r²SCAN+rVV10 run on monoclinic Hf6AlP2 (space group C2/c) finished: volume = 18 Å^3/atom
r2SCAN meta-GGA run on tetragonal MnInAl2 (space group I4/mmm) finished: volume = 17 Å^3/atom
r2SCAN meta-GGA run on monoclinic CuSc2O4 (space group P2_1/m) finished: volume = 12 Å^3/atom
r2SCAN meta-GGA run on tetragonal Sc4GeS3 (space group I4/mmm) finished: volume = 19 Å^3/atom